A gallium-for-lead substitution (Ga_Pb) in PbSiGe₂ [R3m] (doped with 14.3% gallium) was studied in GGA-PBE, where its density of states within about 0.4 eV of the Fermi level equals 0.167 states/eV per atom. Within r²SCAN, a carbon-for-nitrogen substitution (C_N) (next to 2 Nb and 4 Ta) in Ta₂NbN₃ [Amm2] (1 out of 15) is found to have a lattice constant a of 2.882 Å, a lattice constant b of 2.952 Å, a lattice constant c of 15.33 Å, a mean distance from the doped site to its 6 nearest neighbours of 2.229 Å and a change in volume per atom of 0.367 %. Within HSE, Bi substituting for Se in a sheet of Sb2SeTe2 (under +1.2% of biaxial strain in its plane, 1 in 7) is found to have an electron affinity of 5.05 eV. Within GGA-PBE, the neutral gallium vacancy (V_Ga) in GaAl₆ [C2/m] (Al-rich limit, 35-atom supercell) (remark: doubtful: it includes the strain energy of another functional's geometry) is found to have a formation energy of 0.38 eV. the (1 0 0) orthorhombic RuB₂ surface (film thickness 5.7 Å) was studied in GGA-PBEsol, where its density of states within about 0.2 eV of the Fermi level equals 0.357 states/eV per atom. A barium-for-yttrium substitution (Ba_Y) in YScIn₂N₄ [R3m] (1 out of 4) was studied in GGA-PBE (remark: doubtful: it includes the strain energy of another functional's geometry), where its substitution energy equals 5.36 eV. A sheet of CdCl₂ [R-3m] (thickness of 4 layers) was studied in PBE+D3(BJ), where its ionization potential equals 7.94 eV. Within RPBE, a (100) film of MnAlGe (ca. 8 Å thick, outermost manganese exchanged for chromium) is found to have a density of states within about 0.2 eV of the Fermi level of 0.491 states/eV per atom, a spin polarisation near the Fermi level of 9.64 % and a largest spin moment on one atom of 2.925 μB.